Calculated properties

rev-vdW-DF2 run on otherwise bare ZrN(100) slab with adsorbed InMe3, not dissociated, surface concentration 0.73E14 cm-2 (remark: at best metastable, as a reacted form is lower in r2SCAN+rVV10) finished: shortest interfacial In-N bond, adsorbate In to substrate N = 2.33 Å